Computed values

Crystal  Space group  System  Theory  Remark  Result
SnB2O3Cl2  P31m  -  r2SCAN+rVV10  -  density 4.149 g/cm³; mean distance to the nearest neighbour 1.727 Å; lattice constant a 4.753 Å; lattice constant c 5.302 Å; mean distance from the Cl site to its first shell of neighbours 1.964 Å
Sr2IrCuN2  Pmmm  -  MACE-MPA-0 (machine-learned potential)  -  volume 18 Å³/atom
orthorhombic CrC4  Pnnm, No. 58  in the CrB4 lattice  PET-OMat-S (machine-learned potential)  -  highest zone-centre vibration of the computed cell 1359 cm⁻¹
trigonal MnNi3Ga2  P-3m1, No. 164  -  HSE06 hybrid DFT  doubtful  volume 12 Å³/atom
NiZnTe  F-43m  -  DFT (PBEsol)  -  elastic constant C44 36.28 GPa; Poisson's ratio (Hill average) 0.357; longitudinal speed of sound in a polycrystal 4.285 km/s; transverse speed of sound in a polycrystal 2.021 km/s; elastic Debye temperature 261.7 K
tetragonal ZrNbSn  I4/mmm, No. 139  -  MACE-MPA-0 (machine-learned potential)  -  volume 21 Å³/atom
trigonal Ti2Os  P-3m1, No. 164  -  r2SCAN meta-GGA  -  magnetic moment 0.4 μB/atom
rhombohedral In4Al4NAs7  R3m, No. 160  under 2 GPa pressure  r2SCAN meta-GGA  without LO-TO splitting  highest zone-center phonon 717 cm-1
cubic IrNiCuAl  F-43m, No. 216  in the IrPtCuAl lattice  N12  -  calculated band gap 0.0 eV
tetragonal PbS2  I4/mcm, No. 140  -  TPSS  -  formation energy -0.3 eV/atom
trigonal BeZn5S4Se2  P3m1, No. 156  -  MACE-MPA-0+D3(BJ) (machine-learned potential)  without LO-TO splitting  highest zone-center phonon 555 cm-1
monoclinic Pb5SnTe6  C2/m, No. 12  -  DFT (PBEsol)  doubtful  electron effective mass 0.12 m_e
cubic MgPd2Sn  Fm-3m, No. 225  -  DFT (PBEsol)  -  volume 16 Å³/atom
rhombohedral Ba2BiI  R-3m, No. 166  -  vdW-DF-cx  -  calculated band gap 1.4 eV
rhombohedral Sn2Ge5C  R3m, No. 160  -  r2SCAN meta-GGA  -  formation energy 0.5 eV/atom
rhombohedral Cd2Zn3S3Te2  R3m, No. 160  -  HSE06 hybrid DFT  -  formation energy -0.7 eV/atom